DFT results

Compound, Symmetry, Case, Method, Remark, Surface formation energy [J/m²]
Fe2Ni5, C2/c, "(110) surface, 8.0 Å film", r²SCAN+rVV10, doubtful: it includes the strain energy of another functional's geometry, 2.8